An In atom (bonded to 6 O; 3.99 Å from the defect) at an O vacancy holding two H (charge 0; as two H on metals; the missing O was bonded to 3 In and 1 Zn; nearest metals In at 1.8 Å, Zn at 2.0 Å, In at 2.2 Å, In at 2.6 Å and Ga at 3.5 Å) in non-crystalline InGaZnO4 was studied in HSE06 on r2SCAN geometries (remark: such values missed their lab check, which had only other elements; a learned potential made the glass; includes a lasting rearrangement of the glass), where its C_Q (e²qQ/h) of ¹¹⁵In equals -305 MHz.